Task: estimate the harmonic transition-state theory on optB88-vdW//rev-vdW-DF2 result for the reaction Ir(MeCp)(chd)* → Ir(cyclo[C(CH2)CHCHCHCH])(chd)* + H* on Ir(211) precovered with 5.5 H per nm² (1.82 nm² cell, chd: 1,3-cyclohexadiene) (remark: the same calculation in rev-vdW-DF2 missed its lab check on clean surfaces' barriers; may be too fast, as any rise to the separated fragments isn't counted).
Answer: log₁₀ of the reaction probability per gas-surface collision at 300 °C, without blocking by the layer 0.0

Task: estimate the RPBE//rev-vdW-DF2 result for NH₃ adsorbed on I-precovered Mo(321) with 6.3 I atoms per nm² (cell cross-section 1.11 nm^2) (remark: the same calculation in rev-vdW-DF2 missed its lab check on clean surfaces).
Answer: chemisorption or physisorption energy (negative if bound) -0.46 eV and ΔΔE_ads vs. clean surface (positive = weaker binding) 0.30 eV